r2SCAN predicts that AlGa4Au3Sr2 [P-4m2] has a N(EF) including spin-orbit coupling of 0.39 per eV per atom. r2SCAN predicts that SnAl4Au3Ac2 [P-4m2] has a N(EF) including spin-orbit coupling of 0.37 per eV per atom. r²SCAN+rVV10 predicts that SnLa2Sb [Cmcm] has a N(EF) including spin-orbit coupling of 0.50 per eV per atom. r2SCAN gives HfMnRh2 [P4/mmm] a N(EF) including spin-orbit coupling of 0.21 per eV per atom and an E_coh (SOC) of 5.74 eV/atom.